Simulation summary

the gas-phase ligand exchange Ir(cod)Cp + Al(CH3)3 → Ir(CH3)(cod) + Al(CH3)2Cp, cod: 1,5-cyclooctadiene by ωB97X-D3(BJ) -> entropy of activation at 298 K and 1 bar (singlet pathway, from separated reactants) -209.6 J/(mol K), zero-point energy correction to the activation enthalpy from separated reactants (singlet pathway) 9.1 kJ mol⁻¹
bimolecular gas-phase abstraction step NH2 + Zn(CH3)2 → NH3 + Zn(CH2)(CH3) by ωB97X-D3(BJ) -> doublet TS entropy relative to isolated reactants (T = 298 K, p = 1 bar) -124.3 J/(mol K), zero-point vibrational energy contribution to the enthalpy of activation from separated reactants along the doublet path -1.2 kJ mol⁻¹
exchange reaction TiF4(g) + GeH4(g) → TiHF3(g) + GeH3F(g) by ωB97X-D3(BJ) -> entropy of activation at 298 K and 1 bar (singlet pathway, from separated reactants) -120.3 J/(mol K), zero-point energy correction to the activation enthalpy from separated reactants (singlet pathway) 4.7 kJ mol⁻¹
gas-phase reaction Al(Me-amd)I2 → Al(CH3)I2 + CH3NCNCH3, Me-amd: N,N'-dimethylacetamidinate by PBE0-D3(BJ) (remark: the same calculation in ωB97M-V missed its lab check on main-group barriers; the saddle lies below the separated products; a bond opens before this saddle, over an unknown barrier) -> entropy of activation at 298 K and 1 bar for a single step 8 J/(mol K)
Cl + Pt(CH3)2(CO)2 → HCl + Pt(CH2)(CH3)(CO)2 (abstraction, gas phase) by ωB97X-D3(BJ) -> doublet TS entropy relative to isolated reactants (T = 298 K, p = 1 bar) -117.3 J/(mol K), zero-point vibrational energy contribution to the enthalpy of activation from separated reactants along the doublet path -17.9 kJ mol⁻¹
the gas-phase protolysis WH(O)F3 + H2 → WH2(O)F2 + HF by ωB97X-D3(BJ) (ωB97X-V for some structures) -> entropy of activation at 298 K and 1 bar (singlet pathway, from separated reactants) -115.9 J/(mol K), zero-point energy correction to the activation enthalpy from separated reactants (singlet pathway) 13.8 kJ mol⁻¹
protonolysis reaction HfI4(g) + CH3SH(g) → Hf(CH3S)I3(g) + HI(g) by ωB97X-D3(BJ) -> entropy of activation at 298 K and 1 bar (singlet pathway, from separated reactants) -150.7 J/(mol K), zero-point energy correction to the activation enthalpy from separated reactants (singlet pathway) -5.7 kJ mol⁻¹
protonolysis reaction HfCl4 + (CH3)2NNH2 → Hf(CH3N(CH3)NH)Cl3 + HCl in the gas phase by ωB97X-D3(BJ) -> entropy of activation at 298 K and 1 bar (singlet pathway, from separated reactants) -171.3 J/(mol K), zero-point energy correction to the activation enthalpy from separated reactants (singlet pathway) -7.3 kJ mol⁻¹
gas-phase protolysis of the aluminum complex Al(CH3CH(CH3)O)(CH3)2 by CH3SH to give Al(CH3CH(CH3)O)(CH3S)(CH3) + CH4 by ωB97X-D3(BJ) -> entropy of activation at 298 K and 1 bar (singlet pathway, from separated reactants) -187.1 J/(mol K), zero-point energy correction to the activation enthalpy from separated reactants (singlet pathway) 0.0 kJ mol⁻¹
the gas-phase oxidative addition Ru(CH2CHCHCH2)(CO)2 + CH3CH2I → Ru(CH2CHCHCH2)(C2H5)I(CO)2 by ωB97X-D3(BJ) -> entropy of activation at 298 K and 1 bar (singlet pathway, from separated reactants) -191.4 J/(mol K), zero-point energy correction to the activation enthalpy from separated reactants (singlet pathway) 1.1 kJ mol⁻¹
gas-phase protolysis Sc(MeCp)3 + CH3OH → Sc(CH3O)(MeCp)2 + MeCpH, MeCpH: 1-methylcyclopentadiene by ωB97X-D3(BJ) -> entropy of activation at 298 K and 1 bar (singlet pathway, from separated reactants) -177.5 J/(mol K), zero-point energy correction to the activation enthalpy from separated reactants (singlet pathway) -7.9 kJ mol⁻¹
the gas-phase protolysis BBr3 + CH3SH → BBr2SCH3 + HBr by ωB97X-D3(BJ) -> entropy of activation at 298 K and 1 bar (singlet pathway, from separated reactants) -160.8 J/(mol K), zero-point energy correction to the activation enthalpy from separated reactants (singlet pathway) -4.6 kJ mol⁻¹
the gas-phase ligand exchange SiCl(CH3)3 + GeH4 → SiHCl(CH3)2 + GeH3CH3 by ωB97X-D3(BJ) -> entropy of activation at 298 K and 1 bar (singlet pathway, from separated reactants) -152.6 J/(mol K), zero-point energy correction to the activation enthalpy from separated reactants (singlet pathway) 9.7 kJ mol⁻¹
formation of IrH2I(CO)3 from IrH(CO)3 and HI by gas-phase oxidative addition by ωB97X-D3(BJ) -> entropy of activation at 298 K and 1 bar (singlet pathway, from separated reactants) -141.3 J/(mol K), zero-point energy correction to the activation enthalpy from separated reactants (singlet pathway) 3.4 kJ mol⁻¹
the gas-phase protolysis WOF4 + HN(CH3)2 → WO(N(CH3)2)F3 + HF by ωB97X-D3(BJ) -> entropy of activation at 298 K and 1 bar (singlet pathway, from separated reactants) -158.8 J/(mol K), zero-point energy correction to the activation enthalpy from separated reactants (singlet pathway) -1.0 kJ mol⁻¹
protonolysis reaction SiCl2(NH2)2(g) + NH3(g) → SiCl(NH2)3(g) + HCl(g) by ωB97X-D3(BJ) -> entropy of activation at 298 K and 1 bar (singlet pathway, from separated reactants) -154.1 J/(mol K), zero-point energy correction to the activation enthalpy from separated reactants (singlet pathway) -2.9 kJ mol⁻¹
exchange reaction SiH2I2(g) + SiCl(CH3)3(g) → SiH2ClI(g) + SiI(CH3)3(g) by ωB97X-D3(BJ) -> entropy of activation at 298 K and 1 bar (singlet pathway, from separated reactants) -170.7 J/(mol K), zero-point energy correction to the activation enthalpy from separated reactants (singlet pathway) 3.9 kJ mol⁻¹
protonolysis reaction WO(NH2)2Cl2(g) + NH3(g) → WO(NH2)3Cl(g) + HCl(g) by ωB97X-D3(BJ) -> entropy of activation at 298 K and 1 bar (singlet pathway, from separated reactants) -147.9 J/(mol K), zero-point energy correction to the activation enthalpy from separated reactants (singlet pathway) -5.9 kJ mol⁻¹
the gas-phase abstraction Ti(CH3)Cl3 + SiCl3 → Ti(CH3)Cl2 + SiCl4 by ωB97X-D3(BJ) -> doublet TS entropy relative to isolated reactants (T = 298 K, p = 1 bar) -181.6 J/(mol K), zero-point vibrational energy contribution to the enthalpy of activation from separated reactants along the doublet path 2.8 kJ mol⁻¹
protonolysis reaction AlH2(CH3)(g) + H2(g) → AlH3(g) + CH4(g) by ωB97X-D3(BJ) -> entropy of activation at 298 K and 1 bar (singlet pathway, from separated reactants) -123.1 J/(mol K), zero-point energy correction to the activation enthalpy from separated reactants (singlet pathway) 14.7 kJ mol⁻¹
protonolysis reaction Nb(OH)2F3(g) + H2O(g) → Nb(OH)3F2(g) + HF(g) by ωB97X-D3(BJ) -> entropy of activation at 298 K and 1 bar (singlet pathway, from separated reactants) -154.3 J/(mol K), zero-point energy correction to the activation enthalpy from separated reactants (singlet pathway) 4.3 kJ mol⁻¹
gas-phase oxidative addition MoHCp(CO)2 + SiH2Cl2 → MoH(SiH2Cl)CpCl(CO)2 by ωB97X-D3(BJ) -> entropy of activation at 298 K and 1 bar (singlet pathway, from separated reactants) -190.1 J/(mol K), zero-point energy correction to the activation enthalpy from separated reactants (singlet pathway) 6.5 kJ mol⁻¹
gas-phase abstraction Ru(chd)(CO)3 + Br → Ru(cyclo[CH2CHCHCHCHCH])(CO)3 + HBr, chd: 1,3-cyclohexadiene by ωB97X-D3(BJ) -> doublet TS entropy relative to isolated reactants (T = 298 K, p = 1 bar) -113.0 J/(mol K), zero-point vibrational energy contribution to the enthalpy of activation from separated reactants along the doublet path -19.1 kJ mol⁻¹
exchange reaction AlH(CH3)2(g) + SiH(CH3)3(g) → AlH2(CH3)(g) + Si(CH3)4(g) by ωB97X-D3(BJ) -> entropy of activation at 298 K and 1 bar (singlet pathway, from separated reactants) -181.4 J/(mol K), zero-point energy correction to the activation enthalpy from separated reactants (singlet pathway) 10.9 kJ mol⁻¹